a-SiO2 with 4.1 OH/nm², reaction O-H* + SiMe3(NHSiMe3) → O-SiMe3* + SiMe3(NH2) (first ligand exchange), in-plane supercell area 1.45 nm²; r2SCAN+rVV10 (remark: one patch of a glass that a learned potential made); zero-point correction to the activation barrier (from an intermediate): 0.03 eV; zero-point energy correction to the transition-state energy relative to the separated reactants: 0.02 eV; ZPE contribution to the adsorption energy of the precursor state before reaction: -0.02 eV; difference in zero-point energy between the separated products and the separated reactants (products minus reactants): -0.01 eV
Si(110):H, reaction AsH3(g) + H* → AsH2* + H2(g) (exchange with a surface group; the two bonds swap partners) at a surface Si atom, in-plane supercell area 1.25 nm²; r2SCAN+rVV10; zero-point energy correction to the activation energy from the adsorbed state: -0.07 eV; zero-point energy correction to the transition-state energy relative to the separated reactants: -0.04 eV; ZPE contribution to the adsorption energy of the precursor state before reaction: 0.03 eV; difference in zero-point energy between the separated products and the separated reactants (products minus reactants): -0.09 eV